{"formula": "tetragonal In2GaTe2Se", "sg": "I4mm", "case": "neutral vacant Ga site, 30 atoms per supercell", "xc": "r2SCAN+D3(BJ)", "average DOS within approximately ±0.4 eV of the Fermi level [states/eV per atom]": 0.377}